Computed values

We ran r2SCAN+rVV10 on the reaction GaCl3(g) → GaCl2* + Cl* (dissociative adsorption) at the two atoms of one dimer (bare Si and bare Si) on otherwise Cl-terminated Si(001)-(2×1) (2.36 nm² cell) (remark: the saddle may be that of another motion) and found that its zero-point correction to E_a from the adsorbed state is -0.01 eV and its zero-point vibrational contribution to the energy of the activated complex, relative to the separated reactants is 0.02 eV.
When the etch step (*O)3SiF + CF2(g) → (*O)2SiF-CF2-*O (CF2 inserting into the Si-O back bond) on (101)-oriented α-cristobalite SiO₂ with 4.9 single surface silanol groups per square nanometer (1.63 nm² cell) is calculated with r2SCAN+rVV10, the ZPE(TS) − ZPE(adsorbed reactant) is 0.01 eV, the zero-point energy difference, transition state minus isolated reactants is 0.06 eV, the ΔZPE for reactant adsorption is 0.05 eV and the ΔZPE of reaction, from isolated reactants to product is 0.11 eV.
We ran r2SCAN+rVV10 on the reaction GaCH3(g) + H* → GaH(CH3)* (insertion in a surface bond) at a surface Ge atom next to Si on H-terminated Si(001)-(2×1) (2.36 nm² cell) and found that its ΔE_ZPE for the forward barrier from the adsorbed state is -0.03 eV, its zero-point correction to E_TS − E(separated reactants) is 0.01 eV, its zero-point correction to the adsorption energy of the unreacted molecule is 0.03 eV and its zero-point correction to the reaction energy (from the separated reactants to the product) is 0.06 eV.